Q: What does r2SCAN give for hexagonal Cd12MgGd3 (#187)?
A: The energy of formation is -0.22 eV per atom.

Task: estimate the RPA@r2SCAN result for Ti2CrAg (P4/mmm).
Answer: energy of formation 0.03 eV per atom